Compound  Space group  System  Method  Remark  Result
zinc-blende SnC  -  -  LAK  -  maximum zone-centre phonon frequency ω_max of the modelled cell 637.2 1/cm
Tl3NSe2S  Cm  -  PET-MAD-S 1.6 (machine-learned potential)  doubtful: it relaxed to a cell whose proportions differ from the given one's by over 8%  maximum zone-centre phonon frequency ω_max of the modelled cell 634.0 1/cm; enthalpy of mixing ΔH_mix from the R3m end members Tl3NSe3 and Tl3NS3 -0.945 meV atom⁻¹
AlBN2  #38  -  rVV10  -  maximum zone-centre phonon frequency ω_max of the modelled cell 1290 1/cm
GaS  -  2D form  MACE-MPA-0 (machine-learned potential)  -  maximum zone-centre phonon frequency ω_max of the modelled cell 322.5 1/cm
Sr2Sb2BiP  #74  -  MACE-MPA-0 (machine-learned potential)  -  maximum zone-centre phonon frequency ω_max of the modelled cell 324.9 1/cm
Pb4TeS3  #221  -  r2SCAN  -  maximum zone-centre phonon frequency ω_max of the modelled cell 111.9 1/cm
Mg2SeS  P4/mmm  -  r2SCAN+D3(BJ)-ATM  -  maximum zone-centre phonon frequency ω_max of the modelled cell 268.9 1/cm; enthalpy of mixing ΔH_mix from the Fm-3m end members MgS and MgSe 21.95 meV atom⁻¹
AlInSc3N5  #44  -  PET-OMat-S+D3(BJ) (machine-learned potential)  -  maximum zone-centre phonon frequency ω_max of the modelled cell 681.5 1/cm; enthalpy of mixing ΔH_mix from the Immm end members Al2Sc3N5 and In2Sc3N5 37.16 meV atom⁻¹
MgSn2Zn3S3Se3  #157  -  PBE  -  maximum zone-centre phonon frequency ω_max of the modelled cell 312.6 1/cm; hole effective mass (harmonic mean over directions) 0.508 m_0
Al3InN4  #221  -  PET-MAD-S 1.6 (machine-learned potential)  -  maximum zone-centre phonon frequency ω_max of the modelled cell 760.8 1/cm; enthalpy of mixing ΔH_mix from the Fm-3m end members AlN and InN 243.0 meV atom⁻¹
Zn3CdS4  P-43m  -  MACE-MPA-0 (machine-learned potential)  -  maximum zone-centre phonon frequency ω_max of the modelled cell 299.6 1/cm
Cd4S3Se  #38  -  Stillinger-Weber (force field)  -  maximum zone-centre phonon frequency ω_max of the modelled cell 374.0 1/cm
BaSrPb2O6  #44  -  LDA  -  maximum zone-centre phonon frequency ω_max of the modelled cell 604.7 1/cm
Cs2LiCoF6  #166  -  MACE-MPA-0 (machine-learned potential)  -  maximum zone-centre phonon frequency ω_max of the modelled cell 518.1 1/cm
SiGe7  #215  -  MACE-MPA-0 (machine-learned potential)  -  maximum zone-centre phonon frequency ω_max of the modelled cell 340.5 1/cm; mixing energy relative to Ge and Si in the Fd-3m structure 3.935 meV atom⁻¹
In3Ga2Al3P7N  #8  -  PET-OMat-S (machine-learned potential)  -  maximum zone-centre phonon frequency ω_max of the modelled cell 491.7 1/cm; enthalpy of mixing ΔH_mix from the Cm end members In3Ga2Al3P8 and In3Ga2Al3N8 81.69 meV atom⁻¹
scheelite-type RbTcO4  -  -  PBEsol  -  maximum zone-centre phonon frequency ω_max of the modelled cell 923.3 1/cm
Ga2SeS  -  2D form  PBEsol  -  maximum zone-centre phonon frequency ω_max of the modelled cell 345.7 1/cm
NaCdGa2  Fm-3m  -  PBE  -  maximum zone-centre phonon frequency ω_max of the modelled cell 184.3 1/cm; Voigt-Reuss-Hill Poisson ratio ν_VRH 0.412
AlIn2GaAs4  #111  -  PBEsol  -  maximum zone-centre phonon frequency ω_max of the modelled cell 336.5 1/cm; enthalpy of mixing ΔH_mix from the P-43m end members In3GaAs4 and Al3GaAs4 6.698 meV atom⁻¹
hexagonal LaBr3  P63/m  -  PBEsol  -  maximum zone-centre phonon frequency ω_max of the modelled cell 155.8 1/cm
Li8SO3  #221  -  PBEsol  -  maximum zone-centre phonon frequency ω_max of the modelled cell 735.2 1/cm
MgZn2As2P4  P-42m  -  PET-MAD-S 1.6 (machine-learned potential)  -  maximum zone-centre phonon frequency ω_max of the modelled cell 356.9 1/cm
Ge2SeS  -  sheet  PBEsol  -  maximum zone-centre phonon frequency ω_max of the modelled cell 306.1 1/cm; ΔE_mix vs. isostructural 2D GeSe and 2D GeS 7.454 meV atom⁻¹